Compound & Symmetry & System & Theory & Result & experiment \\
\hline
KNaCoO$_{3}$ & #4 & - & HSE06 & magnetization M 0.00 Bohr magnetons per atom & - \\
BiGaTeO6 & P312 & - & HSE06 & cell volume per atom 12.8 Å³/atom & - \\
LuTeF7 & Cmme & - & r²SCAN+D4 & cell volume per atom 14.2 Å³/atom & - \\
NiCrO$_{4}$ & #63 & - & r2SCAN & D$_{calc}$ 4.27 g/cm3; energy above the lowest-energy combination of other phases -91 meV atom⁻¹; atomisation energy per atom 4.90 eV per atom & - \\
Sb$_{3}$S$_{4}$I & #11 & no spin & r²SCAN+rVV10 & cell volume per atom 27.3 Å³/atom & - \\
Ba$_{3}$Bi$_{4}$Te$_{6}$F$_{6}$ & #166 & - & r²SCAN+rVV10 & D$_{calc}$ 6.56 g/cm3; energy above the lowest-energy combination of other phases 38 meV atom⁻¹; atomisation energy per atom 4.06 eV per atom & - \\
BaFe$_{2}$O$_{4}$ & #157 & - & r²SCAN+U & D$_{calc}$ 4.69 g/cm3; energy above the lowest-energy combination of other phases 14 meV atom⁻¹ & BaFe2O4 (hexagonal, P63/mmc): density 4.78 g/cm³ (298 K, X-ray) \\
CoFeS$_{4}$ & #14 & - & r²SCAN+rVV10 & ΔH$_{f}$ -0.51 eV per atom & - \\